Simulation summary

In the lab, SbNa3 (hexagonal, Na3As type, P63/mmc) shows a band gap of 1.1 eV (n-type). With HSE06@PBE, we obtain for the cubic SbNa₃ (110) surface (10.7 Å thin film) a calculated direct gap E_g,dir of 0.760 eV.
Calculations on the AlIn₄P₃As₂ (11-20) surface [R3m] (6.2 Å thin film) with HSE03 yield a calculated direct gap E_g,dir of 1.124 eV.
Calculations on the (001) face of wulfenite (MoPbO₄) (12.3 Å thin film) with HSE06@PBE yield a calculated direct gap E_g,dir of 4.247 eV.
In the lab, bulk HgS (red HgS, P3121) shows a band gap of 2.1 eV. Calculations on the HgS (10-10) surface [P6₃mc] (7.4 Å thin film) with DFT-HSE06 yield a calculated direct gap E_g,dir of 1.288 eV.
Calculations on the Al₄GaAs₅ (100) surface [I-4] (13.5 Å thin film) with DFT-HSE06 yield a calculated direct gap E_g,dir of 1.133 eV.
When bulk HgSe (F-43m) is measured, the band gap is 0.0 eV (zero-gap material). With DFT-r2SCAN, we obtain for the (10-10) surface of cinnabar-type HgSe [P3121] (9.8 Å film) a calculated direct gap E_g,dir of 1.538 eV.
With DFT-HSE06, we obtain for the Zn₂STe (11-20) surface [P3m1] (6.1 Å thin film) a calculated direct gap E_g,dir of 3.157 eV.
Calculations on a sheet of ZrSnS4 [P2/m] (1 layer) with r²SCANh yield a calculated direct gap E_g,dir of 1.836 eV.
Calculations on an ultrathin sheet of BiSbSe₃ [R3m] (N = 2 layers) with LDA (VWN) yield a calculated direct gap E_g,dir of 0.377 eV.
With HSE06@PBE, we obtain for an ultrathin sheet of Si₄H (fluorine replacing the outermost hydrogen) a calculated direct gap E_g,dir of 2.227 eV.
With DFT (LDA), we obtain for the (110) surface of zinc-blende SnC [F-43m] (8.9 Å film, hydrogen-capped) a calculated direct gap E_g,dir of 1.817 eV.
With HSE06@PBE, we obtain for a sheet of BaSnF4 [P4/nmm] (1 layer) a calculated direct gap E_g,dir of 5.567 eV.